{"formula": "Sc2ZnAl2", "sg": "P4/mbm", "case": "Sn_Al, 1 in 16", "xc": "LDA", "remark": "doubtful: it includes the strain energy of another functional's geometry", "substitution energy E_sub [eV]": -0.17}
{"formula": "Cs4RuO4", "sg": "I4/m", "case": "(100) surface, 17.0 Å film", "xc": "HISS", "remark": "not the ground state", "theoretical VBM–CBM gap [eV]": 2.15}
{"formula": "Mo2CoNiSi2", "sg": "R3m", "case": "Sn_Si (4-fold site), 1 in 8", "xc": "r2SCAN+rVV10+SOC", "electronic density of states near the Fermi level (within about 0.4 eV) [states/eV per atom]": 0.893}
{"formula": "CaLaRh4In2(11-20) slab", "sg": "P-6m2", "case": "4.5 Å film", "xc": "HSE06", "remark": "doubtful: it includes the strain energy of another functional's geometry", "E_surf [J m⁻²]": 1.12}
{"formula": "Ga2AlN3", "sg": "Pm", "case": "Vac_N× (site 4 of 6), 48-atom cell", "xc": "r2SCAN+D3(BJ)", "total magnetic moment per cell [μB]": 1, "maximum local spin moment [μB]": 0.099}
{"formula": "CdHgS2(110) slab", "sg": "I-42d", "case": "8.3 Å film", "xc": "Stillinger-Weber (force field)", "E_surf [J m⁻²]": 0.79}
{"formula": "FeCo6Ga3(010) slab", "sg": "P2_1/m", "case": "4.0 Å film", "xc": "r2SCAN", "net magnetic moment μ [μ_B/atom]": 1.27}
{"formula": "Ca2AgCu3Sn4", "sg": "C222", "case": "Y substituting for Ca, 1 in 6", "xc": "HSE06", "remark": "doubtful", "electronic density of states near the Fermi level (within about 0.4 eV) [states/eV per atom]": 0.310}
{"formula": "In3Ga3S2Se4", "sg": "P3m1", "case": "Vac_S× (site 1 of 2), 36-atom cell", "xc": "rVV10", "mean radial displacement of the defect's first coordination shell (positive outward) [Å]": 0.439, "largest displacement of a host atom [Å]": 2.169}
{"formula": "barium molybdate(VI)", "sg": "P2_1/m", "xc": "HSE06", "lattice constant a [Å]": 4.768, "unit-cell edge length b [Å]": 5.910, "lattice constant c [Å]": 7.589, "crystallographic density Dx [g/cm³]": 4.641, "average nearest-neighbor distance [Å]": 1.893, "cell angle beta (conventional cell) [°]": 95.90, "experimental value": "BaMoO4 (I41/a): density = 4.975 g/cm³ (298 K)"}
{"formula": "Sr4Ca2SnGeTe8", "sg": "C2/m", "xc": "HSE06", "formation energy referenced to the P2/m phases of Sr2CaSnTe4 and Sr2CaGeTe4 [meV per atom]": 2.153}
{"formula": "VIrAl2", "sg": "Fm-3m", "xc": "PBEsol", "net magnetic moment μ [μ_B/atom]": 0.65}